Calculated properties

With PBE, we obtain for O5 Ta2(010) surface in Pmmn (6.6 Å thin film) an ionization potential of 5.61 eV.

Calculations on a 2D slab of In4 S1 Se1 Te2 with PBEsol yield an ionization potential of 5.66 eV.

With PBE, we obtain for Bi2 Mg2 Sr1(11-20) surface in P-3m1 (7.3 Å thin film) an ionization potential of 4.13 eV.

With HSE06@PBE, we obtain for the (0001) surface of β-Si3N4 in P63/m (4.4 Å film) an ionization potential of 6.75 eV.

Calculations on a substitutional Ga impurity at the Hg site (Ga(Hg)) in a sheet of Hg1 O4 S1 (1 out of 4) with MS2 (remark: doubtful) yield an ionization potential of 6.48 eV.

With LDA, we obtain for a 2D slab of As1 P2 Sb1 in P1 (1-layer) (remark: doubtful) an ionization potential of 4.08 eV.

With r2SCAN, we obtain for a 2D slab of Al4 O1 S1 Se1 Te1 (remark: doubtful) an ionization potential of 4.77 eV.

With HSE06@PBE, we obtain for the (100) surface of beta-Ga2O3 in C2/m (17.9 Å film) an ionization potential of 8.39 eV.

Calculations on m-HfO2(010) surface (7.8 Å thin film) with HSE06@PBE yield an ionization potential of 4.94 eV.

With PBE, we obtain for CuPt-ordered AlGaAs2(11-20) surface in R3m (6.1 Å thin film) an ionization potential of 5.20 eV.

With r2SCAN+D4, we obtain for a 2D slab of Bi1 Sb5 Te9 in Cm (1-layer) an ionization potential of 5.14 eV.

With LDA, we obtain for Ga2 N1 P1(11-20) surface in P3m1 (5.3 Å thin film) an ionization potential of 5.63 eV.

Calculations on Hf1 O4 Zr1(110) surface in I41/a (5.4 Å thin film) with HSE06@PBE yield an ionization potential of 6.67 eV.

With r2SCAN+D3(BJ)-ATM, we obtain for In1 N2 Sc1(110) surface in P4/mmm (9.2 Å thin film) an ionization potential of 3.86 eV.

With PBE, we obtain for Ge1 O4 Si1(001) surface in P21 (14.3 Å thin film) an ionization potential of 8.07 eV.

With PBEsol, we obtain for wurtzite GaP(11-20) surface (5.8 Å thin film) an ionization potential of 5.71 eV. In experiments on GaP (F-43m), the ionisation energy is 6.01 eV.

With PBEsol+U, we obtain for a (100) slab of TiO2(B) (11.5 Å thin film) an ionization potential of 7.36 eV. As measured, TiO2 (phase not stated) has an ionisation energy of 7.3 eV.

Calculations on a neutral O vacancy (V(O)) in a sheet of Cd1 H2 O2 (supercell of 35 atoms) with r2SCAN (remark: doubtful) yield an ionization potential of 4.47 eV.

With r2SCAN, we obtain for O4 Si1 Sn1(100) surface in P-421m (9.1 Å thin film) an ionization potential of 7.71 eV.

With WC, we obtain for the (11-20) surface of GaInAsSb in R3m (8.8 Å film) an ionization potential of 4.66 eV.

With LDA, we obtain for In1 N1(110) surface in F-43m (7.1 Å thin film) an ionization potential of 5.63 eV.

With HSE06@PBE, we obtain for Mg3 P2(111) surface in Pn-3m (10.4 Å thin film) an ionization potential of 4.62 eV.

Calculations on a neutral Al vacancy (V(Al)) in a sheet of Al2 H8 Mg1 (supercell of 44 atoms) with PBE+D3(BJ) (remark: doubtful) yield an ionization potential of 6.10 eV.

With PBEsol, we obtain for half-Heusler ZrCoBi(110) surface (11.0 Å thin film) an ionization potential of 4.05 eV.